Zr(CH3O)(CH3) adsorbed on the ZrAl3(110) surface, D0₂₃ structure, Al-terminated by rev-vdW-DF2 => shortest Zr–Al bond length between adsorbate and surface 2.82 Å, shortest C–Al bond length between adsorbate and surface 2.21 Å, Zr–C bond distance in the adsorbate 2.34 Å, Zr–O bond distance in the adsorbate 1.93 Å, C–O bond distance in the adsorbate 1.41 Å